DFT results

| Crystal | System | Method | Remark | Mean bond length of F bound to 5 cations (inside the film) [Å] | Mean Bader charge of F bound to 5 cations (inside the film) [e] |
|---|---|---|---|---|---|
| a free-standing (01-11) film of 6 cation layers cut from hexagonal (P-3m1) La2O3 | indexed on a 3.9 × 3.9 × 6.1 Å cell, 2×1 cell, with 5 HF taken up on each face per 55 Å² cell | r2SCAN+rVV10 | not checked against measurements | 2.69 | -0.84 |